Computed values

MgSc2Au4In in R-3m was studied in DFT-PBEsol, where its ΔH$_{f}$ equals -0.72 eV/atom.
Within r²SCAN+rVV10, Ru substituting for Zn (Ru$_{\mathrm{Zn}}$) in cubic ZnTe (1-in-16 replacement) is found to have a calculated width of the largest electronic gap close to E$_{F}$ of 0.701 eV and a calculated energy separation between the highest filled and lowest empty states of 0.000 eV. Experiment gives undoped ZnTe (cubic, F-43m) a band gap of 2.26 eV (300 K).
The (11-20) surface of CoCu2Al3 in P3m1 (4.1 Å film) was studied in DFT-HSE06, where its N(E) within ~0.2 eV of E$_{F}$ equals 0.288 states/eV per atom, its spin polarization near E$_{F}$ equals -6.00 % and its maximum spin magnetic moment on a single atom equals 1.821 μB.
a BaMgO$_{2}$(001) slab in Pnma, orthorhombic (12.0 Å slab) was studied in MS0 (remark: doubtful: it includes the strain energy of another functional's geometry), where its surface energy γ equals 0.86 J/m2.
Nb$_{5}$S$_{4}$ in I4/m, tetragonal was studied in HSE12s, where its N(E) within ~0.4 eV of E$_{F}$ equals 0.380 states/eV per atom.
Within DFT-PBEsol, the (100) surface of Ir2Co in C2/m (9.3 Å film) is found to have a N(E) within ~0.2 eV of E$_{F}$ of 1.442 states/eV per atom, a spin polarization near E$_{F}$ of -13.58 % and a maximum spin magnetic moment on a single atom of 1.482 μB.
The (111) surface of Pd6BBi2 in Fm-3m (4.8 Å film) was studied in DFT-PBEsol, where its WF equals 4.66 eV.
a GdNbO$_{4}$(010) slab in P2/c, monoclinic (10.9 Å slab) was studied in DFT-HSE06, where its maximum spin magnetic moment on a single atom equals 6.935 μB.
Within AM05, a ScVO$_{3}$(0001) slab in R$\bar{3}$, rhombohedral (9.3 Å slab) is found to have a N(E) within ~0.2 eV of E$_{F}$ of 0.500 states/eV per atom, a spin polarization near E$_{F}$ of 99.61 % and a maximum spin magnetic moment on a single atom of 1.933 μB.
Within HSE06+D3(BJ), a two-dimensional (2D) nanosheet of TaMoSe$_{4}$ in Pmma, orthorhombic (1 layer thick) is found to have a N(E) within ~0.2 eV of E$_{F}$ of 0.382 states/eV per atom.
Within SG4, LaPd$_{9}$In$_{2}$ in P4/mmm, tetragonal is found to have a N(E) within ~0.4 eV of E$_{F}$ of 0.703 states/eV per atom.
Within DFT-HSE06, a two-dimensional (2D) nanosheet of LiInI$_{4}$O$_{12}$ is found to have an IP of 7.82 eV.
Within DFT-PBEsol, a Sc$_{2}$ZrPd(110) slab in P4/mmm, tetragonal (4.6 Å slab) is found to have a N(E) within ~0.2 eV of E$_{F}$ of 1.230 states/eV per atom.
a Fe$_{2}$PtPd(110) slab in P4/mmm, tetragonal (5.7 Å slab) was studied in DFT-HSE06 (remark: doubtful: the run may have ended in a false, metastable or unconverged electronic or spin state), where its N(E) within ~0.2 eV of E$_{F}$ equals 0.338 states/eV per atom, its spin polarization near E$_{F}$ equals -29.47 % and its maximum spin magnetic moment on a single atom equals 3.602 μB.
Within DFT-HSE06, an Y$_{5}$Ir$_{2}$(001) slab in C2/c, monoclinic (3.5 Å slab) (remark: doubtful: it includes the strain energy of another functional's geometry) is found to have a surface energy γ of 1.12 J/m2.
Within DFT-r2SCAN, a LaSeF(11$\bar{2}$0) slab in P6$_{3}$/mmc, hexagonal (8.4 Å slab) is found to have an electron affinity (EA) of 2.73 eV.
A neutral Sc self-interstitial (Sc$_{\mathrm{i}}$) in Sc$_{4}$AuGa$_{3}$ in Pmm2, orthorhombic (32-atom cell, μ$_{i}$ = μ$_{i}$(pure element)) was studied in DFT-HSE06 (remark: doubtful: it includes the strain energy of another functional's geometry), where its defect formation energy equals 3.27 eV.
In substituting for Ni (In$_{\mathrm{Ni}}$) in NiWO$_{4}$ in P2/c, monoclinic (1-in-4 replacement) was studied in r²SCAN+rVV10 (remark: not the ground state), where its total spin magnetic moment of the cell equals 5 μB and its maximum spin magnetic moment on a single atom equals 1.600 μB.
Within HISS, the (100) surface of FrNaH2 in P4/nmm (18.0 Å film) is found to have an electron affinity (EA) of 0.81 eV.
Within DFT-HSE06, Bi substituting for Pb (Bi$_{\mathrm{Pb}}$) (site 1 of 4) in Pb$_{7}$Se$_{2}$Te$_{5}$ in P$\bar{1}$, triclinic (1-in-14 replacement) (remark: doubtful: it includes the strain energy of another functional's geometry) is found to have a ΔE$_{sub}$ of 1.21 eV.
Within DFT-r2SCAN, a neutral In-on-Cu antisite in AuCuIn2Sn4 in P3m1 (32-atom cell, from the pure elements) (remark: doubtful: the cell, or its vacuum, may be too small for this result) is found to have a defect formation energy of 0.49 eV.
Within DFT-HSE06, KRbAl$_{2}$As$_{2}$O in P$\bar{1}$, triclinic (remark: doubtful) is found to have a directionally averaged hole effective mass (harmonic mean) of 0.458 m_e.
A two-dimensional (2D) nanosheet of Re$_{2}$S$_{3}$Se in P$\bar{1}$, triclinic (2-layer) was studied in rev-vdW-DF2, where its electron affinity (EA) equals 4.63 eV.
Within DFT-HSE06, a Sr$_{2}$Sc$_{2}$Bi$_{2}$S(100) slab in I4/mmm, tetragonal (7.3 Å slab) is found to have a calculated E$_{g}$ of 0.00 eV.